Simulation summary

* h-BN in P63/mmc, +0.8% uniaxial strain along [1-100]: GFN1-xTB (tight binding) strain energy 1.399 meV atom⁻¹, σ (uniaxial, tension positive) 6.115 GPa
* ordered Mg0.5Zn0.5O in P-4m2, #115, +1% biaxial strain in the (001) plane: SevenNet-l3i5 (machine-learned potential) strain energy 0.718 meV atom⁻¹, avg. in-plane stress (+ = tension) 0.916 GPa
* B2 NiAl, -0.8% biaxial strain in the (110) plane: EAM (force field) strain energy 1.515 meV atom⁻¹, avg. in-plane stress (+ = tension) -2.730 GPa
* InGaSb2 in P3m1, -1% biaxial strain in the (0001) plane: GGA-PBEsol strain energy 2.425 meV atom⁻¹, avg. in-plane stress (+ = tension) -1.062 GPa